Calculated properties

Q: What does PBEsol give for TiTaVCo3Sn2Bi [Cm]?
A: The B0 is 158 GPa.

Q: What does r²SCAN give for Zn3Ga10GeAs14 [C2]?
A: The B0 is 70 GPa.

Task: estimate the r²SCAN result for SnTa4O11 [P2/c].
Answer: B0 130 GPa

Task: estimate the r²SCAN result for GaB26As27 [F-43m].
Answer: B0 137 GPa

Q: What does r2SCAN+U+rVV10 give for Cu5CdSi8O20(OH)4 [P1]?
A: The B0 is 69 GPa.

Q: What does r²SCAN give for Ni7Pt4Te [P4/mmm]?
A: The B0 is 197 GPa.

Task: estimate the r2SCAN+rVV10 result for CuHgBeAlTe4 [I-4].
Answer: B0 55 GPa

Task: estimate the r²SCAN result for MgB12H12 [R3].
Answer: B0 22 GPa

Q: What does r²SCAN give for Ba5Ge2Te2 [Cmce]?
A: The B0 is 30 GPa.

Task: estimate the r²SCAN result for Nd2Ti3O9 [Cm].
Answer: B0 185 GPa

Task: estimate the r2SCAN+rVV10 result for Y2W5O2 (yttrium tungsten oxide) [I4/mmm].
Answer: B0 232 GPa

Task: estimate the r²SCAN result for delafossite CuTaN2 [R-3m].
Answer: B0 220 GPa

Q: What does r²SCAN give for KTlAl2As4S10 [P1]?
A: The B0 is 19 GPa.

Task: estimate the r²SCAN result for Rh6InAl4Sn intermetallic [P4/mmm].
Answer: B0 196 GPa

Task: estimate the r²SCAN result for BaLaY2Pt4 intermetallic [Pmmn].
Answer: B0 67 GPa

Task: estimate the r2SCAN+rVV10 result for K7Ga9S16 [P1].
Answer: B0 34 GPa

Task: estimate the r²SCAN result for RbAu5 intermetallic [P6/mmm].
Answer: B0 86 GPa

Task: estimate the r²SCAN result for RhPt3Sb4 (rhodium platinum antimonide) [P2/m].
Answer: B0 141 GPa

Q: What does r²SCAN give for La2Bi4Sn6O21 (lanthanum bismuth tin oxide) [Fdd2]?
A: The B0 is 137 GPa.

Task: estimate the r2SCAN+rVV10 result for NaMgAl13Te20 [P1].
Answer: B0 24 GPa

Task: estimate the r2SCAN+rVV10 result for CaYSi2Te6 [R3].
Answer: B0 26 GPa

Task: estimate the LDA result for Ag2Ta6N5 [P-3m1].
Answer: B0 273 GPa

Q: What does r2SCAN+rVV10 give for RbAlSe2 (rubidium aluminum selenide) [C2/c]?
A: The B0 is 19 GPa.

Q: What does r²SCAN give for Hg3Ti6N4 (mercury titanium nitride) [P63/mmc]?
A: The B0 is 162 GPa.